TM gives ordered CdS0.75Se0.125Te0.125 [R3m, no. 160] (remark: doubtful: it includes the strain energy of another functional's geometry) a formation energy from the elements of -0.5 eV/atom.
DFT-PBEsol gives Hf2PtPd [Cmmm, no. 65] (remark: doubtful: it relaxed to a cell whose proportions differ from the given one's by over 8%; without LO-TO splitting) a highest Γ-point phonon frequency of 152 cm-1.
DFT-PBEsol predicts that Be3HgTe4 [P-43m] (+3% biaxial strain in the (110) plane, other dimensions held) has a lowest optical phonon frequency at Γ (imaginary shown as negative) of 51.66 cm-1.
PET-OMAD-S (machine-learned potential) predicts that RbScTe2 [P63/mmc, no. 194] has a formation energy from the elements of -1.2 eV/atom.
DFT-PBEsol gives ordered Zr0.5Ti0.5PdCuIn [P-4m2, no. 115] a V/N of 16 Å^3/atom.
MACE-MPA-0 (machine-learned potential) predicts that delta3-molybdenum mononitride (remark: without LO-TO splitting) has a highest Γ-point phonon frequency of 657 cm-1.
DFT (LDA) predicts that W2IrPt [Pmmm] has a calculated E_gap of 0.0 eV.
DFT-HSE06 gives Zn2Sc6O [Fm-3m, no. 225] a V/N of 19 Å^3/atom.